DFT results

YCu<sub>3</sub>Cr<sub>4</sub>O<sub>12</sub> (Im-3, No. 204), temperature: 300 by Boltzmann equation in PET-OMat, on a structure that the potential relaxed and DFT didn't (remark: without scattering by spins) -> phononic thermal conductivity κ<sub>ph</sub> parallel to the crystallographic b axis at 300 K from the BTE with a machine learning potential (MLP) 5.90 W m⁻¹ K⁻¹, c-axis phonon thermal conductivity κ<sub>ph</sub> at T = 300 K (Boltzmann transport equation, MLFF) 5.90 W m⁻¹ K⁻¹
Cu<sub>2</sub>NiTeO<sub>6</sub> (Ibca, No. 73), temperature: 300 by Boltzmann equation in PET-OMat, on a structure that the potential relaxed and DFT didn't (remark: without scattering by spins) -> phononic thermal conductivity κ<sub>ph</sub> parallel to the crystallographic b axis at 300 K from the BTE with a machine learning potential (MLP) 2.11 W m⁻¹ K⁻¹, c-axis phonon thermal conductivity κ<sub>ph</sub> at T = 300 K (Boltzmann transport equation, MLFF) 1.78 W m⁻¹ K⁻¹
Nd<sub>2</sub>MnPdO<sub>6</sub> (P2<sub>1</sub>/c, No. 14), temperature: 300 by Boltzmann equation in PET-OMat, on a structure that the potential relaxed and DFT didn't (remark: without scattering by spins) -> phononic thermal conductivity κ<sub>ph</sub> parallel to the crystallographic b axis at 300 K from the BTE with a machine learning potential (MLP) 3.66 W m⁻¹ K⁻¹, c-axis phonon thermal conductivity κ<sub>ph</sub> at T = 300 K (Boltzmann transport equation, MLFF) 3.82 W m⁻¹ K⁻¹
Mg<sub>4</sub>VO<sub>5</sub> (I4/m, No. 87), temperature: 300 by Boltzmann equation in PET-OMat, on a structure that the potential relaxed and DFT didn't (remark: without scattering by spins) -> phononic thermal conductivity κ<sub>ph</sub> parallel to the crystallographic b axis at 300 K from the BTE with a machine learning potential (MLP) 21.46 W m⁻¹ K⁻¹, c-axis phonon thermal conductivity κ<sub>ph</sub> at T = 300 K (Boltzmann transport equation, MLFF) 24.07 W m⁻¹ K⁻¹
SnVO<sub>4</sub> (I4<sub>1</sub>md, No. 109), temperature: 300 by Boltzmann equation in PET-OMat, on a structure that the potential relaxed and DFT didn't (remark: without scattering by spins) -> phononic thermal conductivity κ<sub>ph</sub> parallel to the crystallographic b axis at 300 K from the BTE with a machine learning potential (MLP) 8.09 W m⁻¹ K⁻¹, c-axis phonon thermal conductivity κ<sub>ph</sub> at T = 300 K (Boltzmann transport equation, MLFF) 10.83 W m⁻¹ K⁻¹
CuNiMnO<sub>4</sub> (P4<sub>3</sub>22, No. 95), temperature: 300, grain: 20 by Boltzmann equation in PET-OMat, on a structure that the potential relaxed and DFT didn't (remark: without scattering by spins) -> phononic thermal conductivity κ<sub>ph</sub> parallel to the crystallographic b axis at 300 K from the BTE with a machine learning potential (MLP) 7.48 W m⁻¹ K⁻¹, c-axis phonon thermal conductivity κ<sub>ph</sub> at T = 300 K (Boltzmann transport equation, MLFF) 8.20 W m⁻¹ K⁻¹, mean phonon thermal conductivity κ<sub>ph</sub> at 300 K and 20 nm grain size from the Boltzmann transport equation with a machine-learned interatomic potential 3.04 W m⁻¹ K⁻¹
Bi<sub>6</sub>NpO<sub>12</sub> (R-3, No. 148), temperature: 300 by Boltzmann equation in PET-OMat, on a structure that the potential relaxed and DFT didn't (remark: without scattering by spins) -> phononic thermal conductivity κ<sub>ph</sub> parallel to the crystallographic b axis at 300 K from the BTE with a machine learning potential (MLP) 1.22 W m⁻¹ K⁻¹, c-axis phonon thermal conductivity κ<sub>ph</sub> at T = 300 K (Boltzmann transport equation, MLFF) 1.65 W m⁻¹ K⁻¹
Ba<sub>5</sub>Pa<sub>3</sub>O<sub>12</sub> (P2<sub>1</sub>/c, No. 14), temperature: 300, grain: 20 by Boltzmann equation in PET-OMat, on a structure that the potential relaxed and DFT didn't (remark: without scattering by electrons or spins; metallic, and in good metals electrons carry most of the heat; the lattice part leaves out scattering by electrons, so may be too high) -> phononic thermal conductivity κ<sub>ph</sub> parallel to the crystallographic b axis at 300 K from the BTE with a machine learning potential (MLP) 1.02 W m⁻¹ K⁻¹, c-axis phonon thermal conductivity κ<sub>ph</sub> at T = 300 K (Boltzmann transport equation, MLFF) 0.95 W m⁻¹ K⁻¹, mean phonon thermal conductivity κ<sub>ph</sub> at 300 K and 20 nm grain size from the Boltzmann transport equation with a machine-learned interatomic potential 0.774 W m⁻¹ K⁻¹
Sc4Ga2O (I4/mmm), temperature: 300 by Boltzmann equation in PET-OMat, on a structure that the potential relaxed and DFT didn't (remark: without scattering by electrons; metallic, and in good metals electrons carry most of the heat; the lattice part leaves out scattering by electrons, so may be too high) -> phononic thermal conductivity κ<sub>ph</sub> parallel to the crystallographic b axis at 300 K from the BTE with a machine learning potential (MLP) 6.32 W m⁻¹ K⁻¹, c-axis phonon thermal conductivity κ<sub>ph</sub> at T = 300 K (Boltzmann transport equation, MLFF) 1.87 W m⁻¹ K⁻¹
Ce<sub>5</sub>Nb<sub>2</sub>O<sub>12</sub> (C2/m, No. 12), temperature: 300 by Boltzmann equation in PET-OMat, on a structure that the potential relaxed and DFT didn't (remark: without scattering by electrons or spins) -> phononic thermal conductivity κ<sub>ph</sub> parallel to the crystallographic b axis at 300 K from the BTE with a machine learning potential (MLP) 4.23 W m⁻¹ K⁻¹, c-axis phonon thermal conductivity κ<sub>ph</sub> at T = 300 K (Boltzmann transport equation, MLFF) 3.41 W m⁻¹ K⁻¹
cobalt pyrovanadate (P2<sub>1</sub>/c, No. 14), temperature: 300 by Boltzmann equation in PET-OMat, on a structure that the potential relaxed and DFT didn't (remark: without scattering by spins) -> phononic thermal conductivity κ<sub>ph</sub> parallel to the crystallographic b axis at 300 K from the BTE with a machine learning potential (MLP) 4.08 W m⁻¹ K⁻¹, c-axis phonon thermal conductivity κ<sub>ph</sub> at T = 300 K (Boltzmann transport equation, MLFF) 4.04 W m⁻¹ K⁻¹
V<sub>3</sub>MoO<sub>6</sub> (R3, No. 146), temperature: 300 by Boltzmann equation in PET-OMat, on a structure that the potential relaxed and DFT didn't (remark: without scattering by spins) -> phononic thermal conductivity κ<sub>ph</sub> parallel to the crystallographic b axis at 300 K from the BTE with a machine learning potential (MLP) 12.82 W m⁻¹ K⁻¹, c-axis phonon thermal conductivity κ<sub>ph</sub> at T = 300 K (Boltzmann transport equation, MLFF) 12.79 W m⁻¹ K⁻¹
In<sub>3</sub>CrO<sub>6</sub> (R-3, No. 148), temperature: 300 by Boltzmann equation in PET-OMat, on a structure that the potential relaxed and DFT didn't (remark: without scattering by spins) -> phononic thermal conductivity κ<sub>ph</sub> parallel to the crystallographic b axis at 300 K from the BTE with a machine learning potential (MLP) 11.86 W m⁻¹ K⁻¹, c-axis phonon thermal conductivity κ<sub>ph</sub> at T = 300 K (Boltzmann transport equation, MLFF) 9.53 W m⁻¹ K⁻¹
BaNi2F6 (P-31m), temperature: 300, grain: 50 by Boltzmann equation in PET-OMat, on a structure that the potential relaxed and DFT didn't (remark: without scattering by spins) -> phononic thermal conductivity κ<sub>ph</sub> parallel to the crystallographic b axis at 300 K from the BTE with a machine learning potential (MLP) 2.90 W m⁻¹ K⁻¹, c-axis phonon thermal conductivity κ<sub>ph</sub> at T = 300 K (Boltzmann transport equation, MLFF) 2.43 W m⁻¹ K⁻¹, mean phonon thermal conductivity κ<sub>ph</sub> at 300 K and 50 nm grain size from the Boltzmann transport equation with a machine-learned interatomic potential 2.01 W m⁻¹ K⁻¹
Gd<sub>4</sub>O<sub>4</sub>Se<sub>3</sub> (Cm, No. 8), temperature: 300 by Boltzmann equation in PET-OMat, on a structure that the potential relaxed and DFT didn't (remark: without scattering by spins) -> phononic thermal conductivity κ<sub>ph</sub> parallel to the crystallographic b axis at 300 K from the BTE with a machine learning potential (MLP) 8.58 W m⁻¹ K⁻¹, c-axis phonon thermal conductivity κ<sub>ph</sub> at T = 300 K (Boltzmann transport equation, MLFF) 2.44 W m⁻¹ K⁻¹
Y5Pt2O12 (C2/m), temperature: 300 by Boltzmann equation in PET-OMat, on a structure that the potential relaxed and DFT didn't (remark: without scattering by electrons or spins; metallic, and in good metals electrons carry most of the heat; the lattice part leaves out scattering by electrons, so may be too high) -> phononic thermal conductivity κ<sub>ph</sub> parallel to the crystallographic b axis at 300 K from the BTE with a machine learning potential (MLP) 9.71 W m⁻¹ K⁻¹, c-axis phonon thermal conductivity κ<sub>ph</sub> at T = 300 K (Boltzmann transport equation, MLFF) 5.17 W m⁻¹ K⁻¹
Ba<sub>3</sub>Nb<sub>4</sub>O<sub>12</sub> (Im-3m, No. 229), temperature: 300 by Boltzmann equation in PET-OMat, on a structure that the potential relaxed and DFT didn't (remark: without scattering by electrons or spins; metallic, and in good metals electrons carry most of the heat; the lattice part leaves out scattering by electrons, so may be too high) -> phononic thermal conductivity κ<sub>ph</sub> parallel to the crystallographic b axis at 300 K from the BTE with a machine learning potential (MLP) 8.17 W m⁻¹ K⁻¹, c-axis phonon thermal conductivity κ<sub>ph</sub> at T = 300 K (Boltzmann transport equation, MLFF) 8.17 W m⁻¹ K⁻¹
MnFeGaO<sub>4</sub> (Imma, No. 74), temperature: 300 by Boltzmann equation in PET-OMat, on a structure that the potential relaxed and DFT didn't (remark: without scattering by spins) -> phononic thermal conductivity κ<sub>ph</sub> parallel to the crystallographic b axis at 300 K from the BTE with a machine learning potential (MLP) 12.25 W m⁻¹ K⁻¹, c-axis phonon thermal conductivity κ<sub>ph</sub> at T = 300 K (Boltzmann transport equation, MLFF) 12.54 W m⁻¹ K⁻¹
Y<sub>3</sub>MoO<sub>6</sub> (R-3, No. 148), temperature: 300 by Boltzmann equation in PET-OMat, on a structure that the potential relaxed and DFT didn't (remark: without scattering by spins) -> phononic thermal conductivity κ<sub>ph</sub> parallel to the crystallographic b axis at 300 K from the BTE with a machine learning potential (MLP) 13.41 W m⁻¹ K⁻¹, c-axis phonon thermal conductivity κ<sub>ph</sub> at T = 300 K (Boltzmann transport equation, MLFF) 11.92 W m⁻¹ K⁻¹
LaCu<sub>7</sub>O<sub>12</sub> (Im-3, No. 204), temperature: 300 by Boltzmann equation in PET-OMat, on a structure that the potential relaxed and DFT didn't (remark: without scattering by spins) -> phononic thermal conductivity κ<sub>ph</sub> parallel to the crystallographic b axis at 300 K from the BTE with a machine learning potential (MLP) 9.41 W m⁻¹ K⁻¹, c-axis phonon thermal conductivity κ<sub>ph</sub> at T = 300 K (Boltzmann transport equation, MLFF) 9.41 W m⁻¹ K⁻¹
kagome-staircase nickel orthovanadate, temperature: 300 by Boltzmann equation in PET-OMat, on a structure that the potential relaxed and DFT didn't (remark: without scattering by spins) -> phononic thermal conductivity κ<sub>ph</sub> parallel to the crystallographic b axis at 300 K from the BTE with a machine learning potential (MLP) 8.25 W m⁻¹ K⁻¹, c-axis phonon thermal conductivity κ<sub>ph</sub> at T = 300 K (Boltzmann transport equation, MLFF) 8.99 W m⁻¹ K⁻¹
IrVO<sub>5</sub> (Pnma, No. 62), temperature: 300 by Boltzmann equation in PET-OMat, on a structure that the potential relaxed and DFT didn't (remark: without scattering by electrons or spins; metallic, and in good metals electrons carry most of the heat; the lattice part leaves out scattering by electrons, so may be too high) -> phononic thermal conductivity κ<sub>ph</sub> parallel to the crystallographic b axis at 300 K from the BTE with a machine learning potential (MLP) 7.40 W m⁻¹ K⁻¹, c-axis phonon thermal conductivity κ<sub>ph</sub> at T = 300 K (Boltzmann transport equation, MLFF) 3.49 W m⁻¹ K⁻¹
double perovskite Ba<sub>2</sub>NiMoO<sub>6</sub>, temperature: 300 by Boltzmann equation in PET-OMat, on a structure that the potential relaxed and DFT didn't (remark: without scattering by spins) -> phononic thermal conductivity κ<sub>ph</sub> parallel to the crystallographic b axis at 300 K from the BTE with a machine learning potential (MLP) 5.67 W m⁻¹ K⁻¹, c-axis phonon thermal conductivity κ<sub>ph</sub> at T = 300 K (Boltzmann transport equation, MLFF) 5.67 W m⁻¹ K⁻¹
Mn<sub>3</sub>Nb<sub>6</sub>O<sub>11</sub> (P-3m1, No. 164), temperature: 300, grain: 50 by Boltzmann equation in PET-OMat, on a structure that the potential relaxed and DFT didn't (remark: without scattering by spins) -> phononic thermal conductivity κ<sub>ph</sub> parallel to the crystallographic b axis at 300 K from the BTE with a machine learning potential (MLP) 11.03 W m⁻¹ K⁻¹, c-axis phonon thermal conductivity κ<sub>ph</sub> at T = 300 K (Boltzmann transport equation, MLFF) 9.80 W m⁻¹ K⁻¹, mean phonon thermal conductivity κ<sub>ph</sub> at 300 K and 50 nm grain size from the Boltzmann transport equation with a machine-learned interatomic potential 4.51 W m⁻¹ K⁻¹